Compound; Case; Theory; Remark; ¹⁷O quadrupole coupling C_Q (eQV_zz/h) [MHz]
amorphous InGaZnO₄ (a-InGaZnO₄); "O atom (bonded to 1 In, 1 Ga and 2 Zn; 3.37 Å from the defect) at an O vacancy holding one H (charge +1; as H on metal; the missing O was bonded to 3 In and 1 Ga; nearest metals In at 2.1 Å, In at 2.2 Å, Ga at 2.3 Å, In at 2.3 Å and Ga at 3.3 Å)"; LAK on r2SCAN geometries; "such values missed their lab check; a learned potential made the glass"; -2.80